Simulation summary

Compound; Symmetry; System; Functional; Remark; Charge-state +1 relaxation volume, Fermi level pinned to the valence band edge [Å^3]; Relaxation volume for q = +1, E_F at the CBM [Å^3]
cubic scandium oxide; #206; (N_O–V_Sc) defect complex, lowest formation energy configuration for each q; DD-r2SCAN; not checked against measurements; 0.5; 1.8